Be (space group Cmcm)
functional: DFT (PBEsol)
calculated VBM–CBM gap: 0.00 eV
measured: Be (α): band gap 0 eV (a metal, no gap)